a perovskite cell of 8 CaTiO3 units with co-substitution of 1 Ti by In and 1 O by F (minimum-energy configuration among those examined, symmetry P1, at zero applied stress) was studied in r2SCAN+rVV10 (remark: not checked against measurements), where its largest displacement of O from its ideal site equals 0.65 Å and its largest displacement of F from its ideal site equals 0.64 Å. a Ruddlesden-Popper Sr4Ti3O10 supercell (2 f.u.) in which Ca replaces 2 of the Sr atoms (lowest arrangement found, stress-free, space group Pc) was studied in r2SCAN+rVV10 (remark: not checked against measurements; the Ruddlesden-Popper cell can't hold tilts that may lower it), where its largest displacement of O from its ideal site equals 0.35 Å.